Simulation summary

Compound  Method  Interface energy [J/m²]
Mo<sub>2</sub>C/GaP (110) Schottky junction  DFT (r2SCAN)  1.24